{"compound": "Tl5S2Br", "space_group": "I4/mcm", "method": "r²SCAN+rVV10", "mean Bader effective charge QB of Tl [e]": 0.53, "mean Bader effective charge QB of S [e]": -0.99, "mean Bader effective charge QB of Br [e]": -0.67}
{"compound": "Ruddlesden-Popper Ba3Zr2S7", "space_group": "I4/mmm", "method": "r²SCAN+rVV10", "mean Bader effective charge QB of Ba [e]": 1.54, "mean Bader effective charge QB of Zr [e]": 2.20, "mean Bader effective charge QB of S [e]": -1.29}
{"compound": "CsRbSiSeS2", "space_group": "C2/m", "method": "r²SCAN+rVV10", "mean Bader effective charge QB of Cs [e]": 0.81, "mean Bader effective charge QB of Rb [e]": 0.83, "mean Bader effective charge QB of Si [e]": 2.56, "mean Bader effective charge QB of Se [e]": -1.33, "mean Bader effective charge QB of S [e]": -1.44}
{"compound": "CaHfCu4Al2", "space_group": "P-6m2", "method": "r2SCAN meta-GGA", "mean Bader effective charge QB of Ca [e]": 1.36, "mean Bader effective charge QB of Hf [e]": 1.54, "mean Bader effective charge QB of Cu [e]": -1.28, "mean Bader effective charge QB of Al [e]": 1.11}
{"compound": "Ca3CoIn3Sn2", "space_group": "P-62m", "method": "r2SCAN meta-GGA", "mean Bader effective charge QB of Ca [e]": 1.33, "mean Bader effective charge QB of Co [e]": -0.68, "mean Bader effective charge QB of In [e]": -0.22, "mean Bader effective charge QB of Sn [e]": -1.33}
{"compound": "C20H22F6S2Sb", "space_group": "P-1", "method": "r²SCAN+rVV10", "mean Bader effective charge QB of C [e]": -0.03, "mean Bader effective charge QB of Sb [e]": 3.39, "mean Bader effective charge QB of H [e]": 0.04, "mean Bader effective charge QB of S [e]": 0.37, "mean Bader effective charge QB of F [e]": -0.73}
{"compound": "NaInCr2O8·2H2O", "space_group": "C2/m", "method": "r2SCAN meta-GGA", "mean Bader effective charge QB of Na [e]": 0.92, "mean Bader effective charge QB of In [e]": 2.11, "mean Bader effective charge QB of Cr [e]": 2.21, "mean Bader effective charge QB of O [e]": -1.01, "mean Bader effective charge QB of H [e]": 0.66}
{"compound": "Cr2MnRu", "space_group": "P4mm", "method": "r2SCAN meta-GGA", "mean Bader effective charge QB of Cr [e]": 0.29, "mean Bader effective charge QB of Mn [e]": 0.35, "mean Bader effective charge QB of Ru [e]": -0.93}
{"compound": "BaCaSe2", "space_group": "R-3m", "method": "r²SCAN+rVV10", "mean Bader effective charge QB of Ba [e]": 1.41, "mean Bader effective charge QB of Ca [e]": 1.52, "mean Bader effective charge QB of Se [e]": -1.47}
{"compound": "BaOsO5", "space_group": "Imm2", "method": "r2SCAN meta-GGA", "mean Bader effective charge QB of Ba [e]": 1.72, "mean Bader effective charge QB of Os [e]": 2.91, "mean Bader effective charge QB of O [e]": -0.93}
{"compound": "Ti3Au2Zn4", "space_group": "C2/m", "method": "r2SCAN meta-GGA", "mean Bader effective charge QB of Ti [e]": 1.31, "mean Bader effective charge QB of Au [e]": -1.50, "mean Bader effective charge QB of Zn [e]": -0.23}
{"compound": "LaRhIr", "space_group": "Imma", "method": "r2SCAN meta-GGA", "mean Bader effective charge QB of La [e]": 1.43, "mean Bader effective charge QB of Rh [e]": -0.56, "mean Bader effective charge QB of Ir [e]": -0.87}